First-principles data

We ran harmonic transition-state theory on rev-vdW-DF2 on the H-transfer step from adsorbed CNH₂ to the Mo(321) surface, CNH₂* → CNH* + H* (remark: this method missed its lab check on barriers) and found that its log10(k_1/s⁻¹), forward step, T = 200 °C is 5.4, its log10(k_1/s⁻¹), forward step, T = 300 °C is 6.9, its log10(k_1/s⁻¹), forward step, T = 400 °C is 7.9 and its log10(k_rev/s⁻¹) at 300 °C, per site at unit coverages is -1.0.